Simulation summary

1. Cl6 In1 K1 Pa1 [P-31c]: r2SCAN+rVV10 quadrupole coupling size (In) 38.4 MHz, highest NQR line (In) 6.39 MHz, field gradient Vzz (Cl) 3.73 ×10²¹ V/m², field gradient's asymmetry (Cl) 0.61, quadrupole coupling size (Cl) 7.37 MHz, highest NQR line (Cl) 3.90 MHz
2. Cs2MnBr5 [P4/mmm]: r2SCAN+U+rVV10 quadrupole coupling size (Mn) 11.1 MHz, highest NQR line (Mn) 3.33 MHz
3. Co2 Hf1 Sc1 [P4/mmm]: r²SCAN quadrupole coupling size (Hf) 283 MHz, highest NQR line (Hf) 60.6 MHz, field gradient Vzz (Co) -0.15 ×10²¹ V/m², field gradient's asymmetry (Co) 0.15, quadrupole coupling size (Co) 1.56 MHz, highest NQR line (Co) 0.333 MHz
4. Mn1 O3 V1 [P-1]: r2SCAN+U quadrupole coupling size (V) 4.64 MHz, highest NQR line (V) 0.939 MHz
5. Ag3 Ba2 Bi4 Pd1 [P-4m2]: r2SCAN+rVV10 quadrupole coupling size (Pd) 10.5 MHz, highest NQR line (Pd) 3.16 MHz
6. Hf1 Ni2 Ti3 [Cmcm]: r²SCAN quadrupole coupling size (Ni) 12.2 MHz, highest NQR line (Ni) 6.64 MHz
7. Li2Mn(SO4)2·2H2O [P21/c]: r2SCAN+U+rVV10 quadrupole coupling size (Mn) 15.0 MHz, highest NQR line (Mn) 4.00 MHz, field gradient Vzz (S) -1.45 ×10²¹ V/m², field gradient's asymmetry (S) 0.55, quadrupole coupling size (S) 2.44 MHz, highest NQR line (S) 1.28 MHz
8. Au1 Ir2 Zn3 Zr3 [P-62m]: r²SCAN quadrupole coupling size (Zn) 9.81 MHz, highest NQR line (Zn) 2.78 MHz
9. Ca2 Cl2 Ni1 O10 Te4 [P-1]: r2SCAN+U quadrupole coupling size (Ni) 25.8 MHz, highest NQR line (Ni) 14.0 MHz, field gradient Vzz (Cl) 5.31 ×10²¹ V/m², field gradient's asymmetry (Cl) 0.53, quadrupole coupling size (Cl) 10.5 MHz, highest NQR line (Cl) 5.48 MHz
10. Br1 Cl3 Co1 Cu1 [P1]: r2SCAN+U+rVV10 quadrupole coupling size (Co) 26.3 MHz, highest NQR line (Co) 5.59 MHz, field gradient Vzz (Br) -25.4 ×10²¹ V/m², field gradient's asymmetry (Br) 0.85, quadrupole coupling size (Br) 190 MHz, highest NQR line (Br) 106 MHz
11. Sr2TcO3N [Cmcm]: r²SCAN quadrupole coupling size (Tc) 28.9 MHz, highest NQR line (Tc) 4.74 MHz, field gradient Vzz (N) 3.23 ×10²¹ V/m², field gradient's asymmetry (N) 0.91, quadrupole coupling size (N) 1.60 MHz, highest NQR line (N) 1.56 MHz
12. BaAu2In2 [I4/mmm]: r²SCAN quadrupole coupling size (In) 78.7 MHz, highest NQR line (In) 13.1 MHz
13. Ga2 Hf1 Ti1 [P4/mmm]: r²SCAN quadrupole coupling size (Ti) 18.8 MHz, highest NQR line (Ti) 4.02 MHz, field gradient Vzz (Ga) -9.18 ×10²¹ V/m², field gradient's asymmetry (Ga) 0.26, quadrupole coupling size (Ga) 37.9 MHz, highest NQR line (Ga) 19.2 MHz
14. Au1 S2 Ti1 [P63/mmc]: r²SCAN quadrupole coupling size (S) 9.94 MHz, highest NQR line (S) 4.97 MHz
15. Bi1 Cl1 S1 [Pnma]: r2SCAN+rVV10 quadrupole coupling size (S) 5.61 MHz, highest NQR line (S) 2.86 MHz, field gradient Vzz (Cl) -4.68 ×10²¹ V/m², field gradient's asymmetry (Cl) 0.68, quadrupole coupling size (Cl) 9.24 MHz, highest NQR line (Cl) 4.96 MHz
16. Mn1 Zn3 [P63/mmc]: r²SCAN quadrupole coupling size (Zn) 6.23 MHz, highest NQR line (Zn) 1.80 MHz
17. Al2 Ga1 Y5 [I4/mcm]: r²SCAN quadrupole coupling size (Al) 2.83 MHz, highest NQR line (Al) 0.777 MHz
18. Cs4Au2HBr [P2/m]: r2SCAN+rVV10 quadrupole coupling size (Br) 5.20 MHz, highest NQR line (Br) 2.82 MHz
19. Bi1 Ga1 Pd6 [P4/mmm]: r²SCAN quadrupole coupling size (Bi) 63.0 MHz, highest NQR line (Bi) 10.5 MHz
20. Ca1 La1 Mg4 Pt2 [Amm2]: r²SCAN quadrupole coupling size (La) 38.4 MHz, highest NQR line (La) 8.13 MHz
21. Nb1 Sb1 V2 [Ama2]: r²SCAN quadrupole coupling size (Sb) 40.2 MHz, highest NQR line (Sb) 12.0 MHz
22. C28H24HgN2O2S2 [P-1]: r2SCAN+rVV10 quadrupole coupling size (O) 8.70 MHz, highest NQR line (O) 2.53 MHz, field gradient Vzz (S) -22.1 ×10²¹ V/m², field gradient's asymmetry (S) 0.58, quadrupole coupling size (S) 37.0 MHz, highest NQR line (S) 19.5 MHz
23. Ce1 Cu1 K1 Te4 [P4/nmm]: r2SCAN+rVV10 quadrupole coupling size (Cu) 10.2 MHz, highest NQR line (Cu) 5.09 MHz
24. BaLa2F8 [P4/mmm]: r²SCAN quadrupole coupling size (La) 32.5 MHz, highest NQR line (La) 6.51 MHz, field gradient Vzz (F) -2.30 ×10²¹ V/m², field gradient's asymmetry (F) 0.62